Computed values

formula	symmetry	theory	E_f [eV per atom]
Nb1 O12 Sn2 Ta3	P1, no. 1	hybrid DFT (HSE06)	-2.54